Compound	System	Method	Remark	Result
F-covered monoclinic HfO2(-111), 18.3 F atoms/nm²	ligand transfer F* + SiCl3(CH3) → Cl* + SiFCl2(CH3), which hands Cl to a top Hf atom (originally bonded to 5 F and 3 O), lateral cell area of 1.31 nm²	HSE06-D3(BJ)//r²SCAN+rVV10	r2SCAN+rVV10 missed its lab check on barriers; the product has a lower form; the starting site has a lower form; the surface is metastable, as it has a lower form	overall barrier including desorption (largest rise from any state to a later one) 1.32 eV
inward diffusion of N at the Rh(110) surface	1.6 N atoms/nm², from its most stable site on the surface to that up to 2.15 Å deep	BEEF-vdW on rescaled rev-vdW-DF2 geometries	-	ZPE-uncorrected overall barrier 0.89 eV
outward diffusion of O at the Si-terminated MnP-type RhSi(011) surface	axes b < a < c, 1.3 O atoms/nm², from its most stable site 2.15 to 4.3 Å deep to that up to 2.15 Å deep	RPBE on rescaled rev-vdW-DF2 geometries	not checked against measurements; a whole plane shifted sideways, so it may depend on the slab's size	ZPE-uncorrected overall barrier 0.16 eV
N out-diffusion at the Al-terminated θ-CuAl2(001) surface	nitrogen overlayer of 9.6 atoms/nm² (7 per cell), most loosely bound atom migrating from its most stable interstitial site in the top 2.15 Å to its most stable adsorption site, others left adsorbed	BEEF-vdW on rescaled rev-vdW-DF2 geometries	not checked against measurements; the layer reconstructs the surface, and other reconstructions may be lower; a whole plane shifted sideways, so it may depend on the slab's size; metastable, as a structure with another adatom moved lies lower; a lower route may have been missed	ZPE-uncorrected overall barrier 1.03 eV